When Pd3V2S8 [P-3m1] is calculated with r2SCAN + spin-orbit coupling (remark: The undoped crystal's own electrons and holes change the coefficient by 10 μV/K or more up to 10¹⁹ per cm³ at 900 K, and the second set's often at heavier doping and lower temperature too. Those values hang on the gap, and on giving electrons and holes the same relaxation time. r2SCAN usually makes a gap too narrow. HSE06 gives these bands a gap of 1.71 eV), the undoped conductivity over relaxation time (a, 600 K) is 0.00046 ×10¹⁸ per Ω m s, the undoped conductivity over relaxation time (a, 900 K) is 0.020 ×10¹⁸ per Ω m s, the undoped conductivity over relaxation time (c, 600 K) is 0.0011 ×10¹⁸ per Ω m s and the undoped conductivity over relaxation time (c, 900 K) is 0.047 ×10¹⁸ per Ω m s.